Computed values

PBEsol ΔSCF on r2SCAN geometries predicts that an Al–Bi defect pair (Al_Ge–Bi_Ge) in diamond-cubic Ge (Fd3̄m) (at the measured lattice, charge 0, atom: Ge with 1 Al at 2.42 Å and 3 Ge at 2.44 Å, 2.4 Å from the defect) (remark: such values missed their lab check; one k-point can split like atoms by about 0.3 eV) has a core-level Ge 2p binding-energy shift (relative to the perfect crystal) of -0.33 eV.